First-principles data

We ran r2SCAN+rVV10 on a free-standing (101) film of 5 cation layers cut from tetragonal (P42/nmc) Hf0.5Zr0.5O2 (indexed on a 3.6 × 3.6 × 5.2 Å cell, Hf and Zr in alternate planes, with 3 H2O taken up on each face per 45 Å² cell) (remark: not checked against measurements; it may have no barrier to the lower form; sensitive to the arrangement of H; only metastable) and found that its abs. face-to-face vacuum-level offset is 0.07 eV.

When a free-standing (010) film of 6 cation layers cut from brookite (Pbca) TiO2 (indexed on a 9.2 × 5.4 × 5.1 Å cell, with 2 H2O taken up on each face per 47 Å² cell) is calculated with PBEsol on r2SCAN+rVV10 geometries (remark: not checked against measurements; sensitive to the arrangement of H), the abs. face-to-face vacuum-level offset is 0.00 eV.